m-Ni4B3, temperature: 300 K by r2SCAN => cubic anharmonic force as a percentage of the harmonic force at classical thermal displacements 17, four-phonon percentage of the total scattering rate of heat-carrying phonons 6, percentage contribution of tunneling to thermal conductivity 5
La3CuGeS7 (P6_3, #173), temperature: 600 K by r2SCAN => cubic anharmonic force as a percentage of the harmonic force at classical thermal displacements 25, four-phonon percentage of the total scattering rate of heat-carrying phonons 9, percentage contribution of tunneling to thermal conductivity 16
rhombohedral neodymium aluminate, temperature: 600 K by r2SCAN => cubic anharmonic force as a percentage of the harmonic force at classical thermal displacements 16, four-phonon percentage of the total scattering rate of heat-carrying phonons 16, percentage contribution of tunneling to thermal conductivity 20
β-PrZnPO (R-3m), at 600 K by r2SCAN => cubic anharmonic force as a percentage of the harmonic force at classical thermal displacements 26, four-phonon percentage of the total scattering rate of heat-carrying phonons 12, percentage contribution of tunneling to thermal conductivity 5
RbSmO2 (R-3m, #166), temperature: 300 K by r2SCAN => cubic anharmonic force as a percentage of the harmonic force at classical thermal displacements 20, four-phonon percentage of the total scattering rate of heat-carrying phonons 14, percentage contribution of tunneling to thermal conductivity 2
rhombohedral chromium tribromide, temperature: 600 K by r2SCAN+U+rVV10 => cubic anharmonic force as a percentage of the harmonic force at classical thermal displacements 24, four-phonon percentage of the total scattering rate of heat-carrying phonons 14, percentage contribution of tunneling to thermal conductivity 6
La2GaAlO6 (C2/m, #12), temperature: 300 K by r2SCAN => cubic anharmonic force as a percentage of the harmonic force at classical thermal displacements 13, four-phonon percentage of the total scattering rate of heat-carrying phonons 11, percentage contribution of tunneling to thermal conductivity 11
Ti2GeSi3 (C2221), at 300 K by r2SCAN => cubic anharmonic force as a percentage of the harmonic force at classical thermal displacements 15, four-phonon percentage of the total scattering rate of heat-carrying phonons 4, percentage contribution of tunneling to thermal conductivity 2
In6TeO12 (R-3, #148), temperature: 300 K by r2SCAN => cubic anharmonic force as a percentage of the harmonic force at classical thermal displacements 14, four-phonon percentage of the total scattering rate of heat-carrying phonons 14, percentage contribution of tunneling to thermal conductivity 10
SnIrSe (P2_1/c, #14), temperature: 300 K by r2SCAN => cubic anharmonic force as a percentage of the harmonic force at classical thermal displacements 14, four-phonon percentage of the total scattering rate of heat-carrying phonons 2, percentage contribution of tunneling to thermal conductivity 1
Hf3TiO8 (P-1), at 300 K by r2SCAN => cubic anharmonic force as a percentage of the harmonic force at classical thermal displacements 12, four-phonon percentage of the total scattering rate of heat-carrying phonons 9, percentage contribution of tunneling to thermal conductivity 14
La2CoGaO6 (R-3, #148), temperature: 600 K by r2SCAN+U => cubic anharmonic force as a percentage of the harmonic force at classical thermal displacements 21, four-phonon percentage of the total scattering rate of heat-carrying phonons 23, percentage contribution of tunneling to thermal conductivity 36
AlVW2O8 (P2/c, #13), temperature: 600 K by r2SCAN+U => cubic anharmonic force as a percentage of the harmonic force at classical thermal displacements 20, four-phonon percentage of the total scattering rate of heat-carrying phonons 6, percentage contribution of tunneling to thermal conductivity 13
Sr3CaMnO6 (R-3c, #167), temperature: 600 K by r2SCAN+U => cubic anharmonic force as a percentage of the harmonic force at classical thermal displacements 19, four-phonon percentage of the total scattering rate of heat-carrying phonons 9, percentage contribution of tunneling to thermal conductivity 17
sodium gallate (R-3m, #166), temperature: 600 K by r2SCAN => cubic anharmonic force as a percentage of the harmonic force at classical thermal displacements 23, four-phonon percentage of the total scattering rate of heat-carrying phonons 11, percentage contribution of tunneling to thermal conductivity 7
L10 NiCu (P4/mmm), at 600 K by r2SCAN => cubic anharmonic force as a percentage of the harmonic force at classical thermal displacements 24, four-phonon percentage of the total scattering rate of heat-carrying phonons 22, percentage contribution of tunneling to thermal conductivity 2